Simulation summary

- Mg2GeS4 in No. 82: DFT-r2SCAN formation enthalpy -1.08 eV atom⁻¹
- WMoB in No. 69: DFT-PBEsol formation enthalpy -0.34 eV atom⁻¹
- IrB3 in P63/mmc, (10-12) surface: DFT-r2SCAN surface energy σ 1.79 J m-2
- LaCrAsO6 in No. 9: r²SCAN+U elastic shear modulus 59 GPa, tensile modulus 158 GPa
- CdNiP2O7 in No. 5: r²SCAN+U, with HSE06's ε∞ static dielectric constant ε0 9.3
- YVFe11 in No. 44: DFT-r2SCAN formation enthalpy -0.03 eV atom⁻¹
- BaSbF5 in Pbcm: DFT-HSE06 theoretical Eg 6.12 eV
- tetradymite Bi2Te2S: r²SCAN+rVV10 elastic shear modulus 19 GPa, tensile modulus 46 GPa
- Rb4BeP2 in No. 166: r²SCAN+rVV10 volume 35.5 Å³ per atom
- Nb3SiC in No. 63: r²SCAN+rVV10 spectral width of the hyperbolic region 0.00 eV, CIE 1976 a,b chroma 3, lightness in CIE L*a*b* colour space 78, CIE a* 0.00, b* 3, lowest plasma energy ħω_p over all polarisations 2.86 eV
- ordered Sr0.25Ca0.75O in No. 221: r²SCAN0 total magnetic moment per atom 0.00 Bohr magnetons per atom
- La2Rh2Sn in No. 127: r²SCAN, for the best-conducting or the mean polarisation (remark: above a zero of ε1 at 0.77 eV that is too damped to count) energy of the lowest-lying plasmon mode for the most conducting or the mean polarization 12.70 eV
- Ga4GeSb2Te in No. 121, temperature: 600, bands: hse06, carriers: electrons, doping: 19: strained cells' levels (r²SCAN, without spin-orbit coupling) deformation potential constant E1 for electrons 5.3 eV
- Ti7W8 in P42/mnm, (210) surface: DFT-r2SCAN surface energy σ 2.78 J m-2
- YNb2O6 in No. 12, (31-1) surface plane: r²SCAN+rVV10 work function φ 3.49 eV
- FePt8 in No. 139: DFT-r2SCAN crystal density 19.86 g cm⁻³, ΔE vs. competing phases -17 meV/atom, cohesive energy per atom 5.74 eV atom⁻¹, total DOS at the Fermi energy 0.84 per eV per atom